At the r2SCAN level, the 24 Ga atoms in amorphous oxide with a metal composition of In:Ga:Zn = 3:2:1 (defect-free, quenched sample 4) (remark: not checked against measurements; a learned potential made the glass) shows a standard deviation over atoms of the initial-state Ga 1s shift of 0.22 eV, a lowest initial-state Ga 1s binding-energy shift (relative to their mean) of -0.53 eV and a highest initial-state Ga 1s binding-energy shift (relative to their mean) of 0.48 eV.